First-principles data

orthorhombic ZnNa2KH5 in Immm, no. 71 (under biaxial strain of -1.5% in the (001) plane, other dimensions fixed) was studied in PBEsol+D3, where its calculated bandgap equals 0.69 eV.